Simulation summary

theta-phase CuAl$_{2}$, (112)[1$\bar{1}$0] symmetric tilt GB, Ta on Cu site (one solute atom per 0.83 nm²) was studied in RPBE (remark: not checked against measurements; may depend strongly on the coverage; the fracture surfaces are metastable), where its Rice-Wang ΔW$_{sep}$ per solute, most favorable free-surface site on either side of the fracture (< 0 embrittling) equals 0.34 eV.
Within DFT-HSE06, Ga_Hf defect near the interface between amorphous HfO$_{2}$ and the amorphous In$_{3}$GaZn$_{2}$O$_{8}$ beneath it (0.1 Å into the amorphous In3GaZn2O8 from interface 1, at a site bonded to 6 O) (remark: one site in one model; the glass itself may hold the carrier; involves a charge at which the stack's own anions bond to each other; this method missed its lab check) is found to have a +1/-1 CTL referenced to the VBM of amorphous In$_{3}$GaZn$_{2}$O$_{8}$ of 1.30 eV, an energy from the +1/-1 transition level up to the amorphous In$_{3}$GaZn$_{2}$O$_{8}$ CBM of 0.96 eV, a +1/-1 CTL referenced to the VBM of amorphous HfO$_{2}$ of 1.71 eV and an energy from the +1/-1 transition level up to the amorphous HfO$_{2}$ CBM of 3.84 eV.
Within PBEsol ΔSCF on r2SCAN+rVV10 geometries, a surface Pt atom (bonded to 9 Pt, and to N of the adsorbate; 0.1 Å above the adsorbate-free surface's top heavy atom; one of 2 alike) beside the adsorbed product of the step NH3 → NH2* + H* (NH3 dissociates at a bond to H) on bare Pt(111) slab (coverage 0.94 per nm²) (remark: the program warned about the relaxation's electronic state; the product may have lower forms) is found to have a Pt 4f7/2 BE (vs. E$_{F}$, one-point calibration to experiment) of 71.32 eV and a Pt 4f7/2 binding energy shift relative to the substrate peak of 0.25 eV.
gaseous RuO2(OH) (name: hydroxodioxoruthenium) was studied in binary-encounter-Bethe (BEB) theory on G0W0 levels//ωB97X-D3(BJ) (remark: not checked against measurements), where its peak electron-impact total ionization cross section (TICS) equals 9.95 Å² and its electron impact energy at maximum σ$_{ion}$ equals 93 eV.
Within r2SCAN+rVV10, vanadium on Zr's site in free-standing monolayer ZrNCl (β) (remark: not checked against measurements) is found to have a formation energy when neutral (from bcc V and hcp Zr) of 3.31 eV.
Within B3LYP-D4/C-PCM, the Si(OH)F$_{2}$-OSiH$_{3}$ cluster (model of SiO$_{2}$) at the intermediate of its aqueous Si-O bond cleavage by water (no further explicit waters, etchant at 1 mol/L, associative path; at this point: adduct) is found to have a length of the Si–O bond to the leaving group of 1.629 Å.
Within DFT-r2SCAN, a free-standing (110) nanofilm (thickness 0.42 nm) of osmium monosilicide [Pm$\bar{3}$m, No. 221] (2 atomic layers) (remark: not checked against measurements) is found to have a per-atom excess energy E$_{exc}$ vs. bulk (0 K) of 0.821 eV atom⁻¹ and a (E − E$_{bulk}$)/A at 0 K (A the nominal surface area) of 2.15 J/m².
Within rev-vdW-DF2, an ordered monolayer of the phosphonic acid C12H24F3O3P (R-PO(OH)2 → RPO3H* + ½ H2, R = 12,12,12-trifluorododecyl) on bare Rh(111) (remark: not checked against measurements; a small difference, which magnifies errors) is found to have a differential reaction energy per molecule from 3.22 to 4.02 molecules/nm² (negative = favorable) of -2.5 eV and a differential reaction energy per molecule from 4.02 to 4.60 molecules/nm² (negative = favorable) of -2.0 eV.
Within HSE06 on r2SCAN geometries, a Zn atom (bonded to 4 O at 1.91 to 2.03 Å) in non-crystalline Ga-Zn oxide of metal composition Ga:Zn = 1:2 (defect-free, quenched sample 4) (remark: such values missed their lab check; a learned potential made the glass) is found to have a zinc-67 quadrupolar coupling C_Q of -22.4 MHz.
Within HSE06 (relaxed in HSE06), the fluorine-on-oxygen substitutional defect in amorphous indium-gallium-zinc oxide (In:Ga:Zn molar ratio of 2:1:2) (mean over sites) (remark: a learned potential made the glass; not checked against measurements; a lower hop is often missed; one hop doesn't show how mobile it is) is found to have a minimum migration barrier for a single F hop in the +1 charge state of 1.46 eV.
Within r2SCAN+rVV10 on rescaled rev-vdW-DF2 geometries, Nb_Cu in the outermost atomic layer of Cu(100) (remark: the same calculation in rev-vdW-DF2 missed its lab check on pure metals) is found to have a substitution energy of Nb for Cu relative to bulk Nb and bulk Cu of 1.80 eV and a solute segregation energy (zero at the corresponding site 5.4 Å deep, negative where this site is more stable) of 0.56 eV.
Within LAK on r2SCAN geometries, a Ga atom (bonded to 4 O; 3.28 Å from the defect) at interstitial H (charge -1; as H on metal; nearest metals Ga at 1.7 Å, In at 1.8 Å, Ga at 2.7 Å, In at 3.1 Å and Ga at 3.3 Å) in non-crystalline In-Ga oxide of metal composition In:Ga = 1:1 (remark: such values missed their lab check; a learned potential made the glass; usually not the lowest form at this charge; includes a lasting rearrangement of the glass) is found to have a nuclear quadrupole coupling constant C_Q of ⁷¹Ga of -13.6 MHz.
Within DFT-HSE06, Sb on Al's site in rhombohedral LaAlO3 [R-3c] (net spin 1 μB at charge +1 and 0 μB at charge 0) (remark: one charge is never the lowest (negative U)) is found to have a configuration-coordinate difference ΔQ between the q = +1 and q = 0 equilibrium geometries of 4.74 amu^½ Å and a largest single-atom relaxation between charge states +1 and 0 of 0.46 Å.
A Ni-for-Zn substitution in zinc-blende ZnS was studied in r2SCAN with HSE06 band edges (remark: such peaks were too low in GaN; this method missed its lab check on levels), where its PL peak position for radiative hole capture by the -1 charge state equals 2.03 eV.
Within HSE06//r2SCAN+rVV10, a single Ge adatom on 4H-SiC(0001), with one H on each top Si atom (remark: the same calculation in r2SCAN+rVV10 missed its lab check on barriers; the adatom is metastable, as it's lower once it enters or rearranges the surface; it may sink or react before it hops; it has partly or wholly broken a bond of the surface; assumes that the spin changes freely along the path) is found to have an adatom migration barrier for hopping in the most favorable direction of 1.016 eV.
perovskite (CaTiO$_{3}$)_8 containing 1 Ti-site In and 1 O-site F (lowest arrangement found, stress-free, space group P1, pseudocubic axes a ≤ b ≤ c, single domain at 0 K and fixed strain) was studied in DFT-PBEsol (remark: the same calculation in r2SCAN+rVV10 missed its lab check; functionals disagree on how polar it is; the cell is polar, so this may be a frozen ferroelectric's response; r2SCAN+rVV10 overestimates undoped CaTiO3's permittivity), where its mean static dielectric constant ε$_{0}$ equals 110, its total (electronic + ionic) dielectric constant along a equals 124, its total (electronic + ionic) dielectric constant along b equals 135 and its static relative permittivity along the c axis equals 70.0.
Within r2SCAN on HSE06 geometries, Ge on Zr's site next to Y on Zr's site in monoclinic ZrO2 [P21/c] (charge 0, spin 1/2, about C1 symmetry, nucleus: O with 3 Zr at 2.05 to 2.17 Å, 2.74 Å from the atom with the most spin) (remark: a lower, rearranged state exists; in a test radical the isotropic part was over 25% off the all-electron value) is found to have a ¹⁷O isotropic hyperfine coupling constant of -4.02 MHz and an axial component of the ¹⁷O hyperfine tensor, (A∥ − A$_{iso}$)/2 of -4.05 MHz.
A Ga atom (neighbours O at 1.84, 1.87 and 1.98 Å; nearest metal Zn at 2.62 Å; 2.44 Å from the defect) with the most spin in its sphere at an O vacancy holding one H (charge 0; as H on metal; the missing O was bonded to 3 In; nearest metals In at 2.0 Å, In at 2.1 Å, Ga at 2.4 Å, In at 2.6 Å and Ga at 3.1 Å) in a-In–Ga–Zn–O with cation ratio In:Ga:Zn = 2:3:1 was studied in LAK on r2SCAN geometries (remark: a learned potential made the glass; it may ionize in a larger cell; this form is never the stable one in HSE06), where its s-channel spin population in the atom's projector augmented-wave sphere equals 0.151 electrons, its p-projected spin density integrated over the atomic PAW sphere equals 0.122 electrons and its d-orbital spin population in the atom's PAW sphere equals 0.003 electrons.
A Si-for-Hf substitution complexed with a Si-for-Hf substitution in ordered Hf$_{0.5}$Zr$_{0.5}$O$_{2}$ [Pc, No. 7] (polar orthorhombic phase, Hf and Zr in alternate (001) planes, charge -1, spin 1/2, about C1 symmetry, nucleus: Hf with 7 O at 2.01 to 2.27 Å, 3.42 Å from the atom with the most spin) was studied in PBEsol on HSE06 geometries (remark: this charge is never the stable one), where its net unpaired spin inside the atomic Voronoi polyhedron equals 0.091 electrons.
Within PBEsol on HSE06 geometries, a Ga dangling bond (backed by three As) with Si in place of the Ga (charge +2; 1.4 Å into the In0.5Ga0.5As from the interface; nearest its centre are Si at 0.0 Å, As at 2.3 Å and As at 2.3 Å) in a stack of Al$_{2}$O$_{3}$-covered In$_{0.5}$Ga$_{0.5}$As(110) (remark: atoms' shifts narrowly missed their lab check; one small model of the interface; the alloy is an ordered stand-in) is found to have a change in As 3d binding energy on introducing the defect (initial-state model, single-atom value, 3rd highest among 3 kinds of site 2.3 Å from the defect centre) of 0.91 eV, an initial-state As 3d core-level shift (CLS) in binding energy due to the defect for a single atom at 2.3 Å from its centre (2nd highest in value of 3 inequivalent sites there) of 1.01 eV, an initial-state As 3d BE shift due to the defect for the atom with the highest of 3 distinct values 2.3 Å from its center of 1.08 eV, an average initial-state In 3d BE shift due to the defect for 2 atoms 3.6 Å from its center of 0.56 eV, a defect-induced Ga 2p BE shift in the initial-state approximation (one atom, 3.7 Å from the defect center) of 0.56 eV and an average initial-state Ga 2p BE shift due to the defect for 2 atoms 4.1 Å from its center of 0.62 eV.
Within DFT-HSE06, an O vacancy defect complexed with a Ga-for-Al substitution in theta-aluminium oxide [C2/m, No. 12] (charge -1, spin 1/2, on the Al site with 4 O at a mean 1.77 Å and the O site with 3 Al at a mean 1.79 Å, about C1 symmetry, nucleus: O with 3 Al at 1.88 to 1.94 Å and 1 Ga at 1.99 Å, 4.54 Å from the atom with the most spin) is found to have a p-projected spin magnetization within the atom's PAW sphere of 0.030 electrons.
chlorine ingress at the (0001) face of ruthenium (1.7 Cl atoms/nm², from its most stable site on the surface to that 2.15 to 4.3 Å deep) was studied in rev-vdW-DF2 + harmonic transition-state theory (remark: not checked against measurements; rough, as the saddle is mainly a motion of other atoms; the saddle leads to a state with a displaced host atom), where its log10 of the rate coefficient in 1/s at 200 °C equals -85.2, its log10 of the rate coefficient in 1/s at 300 °C equals -68.2 and its log10 of the rate coefficient in 1/s at 400 °C equals -56.3.
Within DFT-r2SCAN, indium(III) arsenide [F$\bar{4}$3m, No. 216] (in shear on (111) along [11-2], other stresses relaxed) is found to have a relative change in shear-plane spacing at 1.4% shear strain of 0.0 %, a relative change in shear-plane spacing at 3.5% shear strain of 0.0 %, a relative change in shear-plane spacing at 7% shear strain of 0.0 %, a relative change in shear-plane spacing at 10.5% shear strain of 0.0 %, a relative change in shear-plane spacing at 14% shear strain of 0.0 % and a relative change in shear-plane spacing at 17.5% shear strain of -0.2 %.
A Zn atom (bonded to 4 O at 1.93 to 2.00 Å) in non-crystalline Ga-Zn oxide of metal composition Ga:Zn = 2:1 (defect-free, quenched sample 5) was studied in HSE06 on r2SCAN geometries (remark: such values missed their lab check; a learned potential made the glass; the sign means little, as η is near 1), where its zinc-67 quadrupolar coupling C_Q equals -8.6 MHz.